First-principles data

## free-standing monolayer h-BN with a four-atom hole (one N and its three neighbours) whose 6 rim atoms each carry one H, in a periodic sheet of 74 atoms
r2SCAN+rVV10 results
calculated gap between the filled and empty levels at Γ: 4.97 eV

## system of one Ne atom and an unsupported 1H-WS₂ monolayer with one vacant S site in its upper face, in its physisorption well on the upper side
HSE06-D3(BJ) on r2SCAN+rVV10 geometries results
calculated Γ–Γ electronic gap with 80 membrane atoms per supercell: 1.93 eV

## one C atom on free-standing monolayer h-BN with a single B vacancy, at the transition state for passing through
r2SCAN+rVV10 results
calculated Γ–Γ electronic gap with 71 membrane atoms per supercell: 1.57 eV

## free-standing monolayer 1H-MoS2 with two S vacancies, one in each face and as close as they can be, in a periodic sheet of 79 atoms
r2SCAN+rVV10 results
calculated gap between the filled and empty levels at Γ: 1.19 eV